- epsilon-Bi2O3 (Pccn): evGW0@PBEsol calculated lowest direct band-gap energy E_dir 3.212 eV, median energy of optical excitations 6.979 eV; vs expt.: Bi2O3 (β, tetragonal, P-421c): band gap 2.58 eV
- Hf₄CP (I4₁md): r²SCAN theoretical density 11.21 g/cm³, ⟨dNN⟩ 2.294 angstrom, a-axis length 7.951 angstrom, c-axis length 7.094 angstrom, average distance from the P site to its 6 nearest neighbors 2.504 angstrom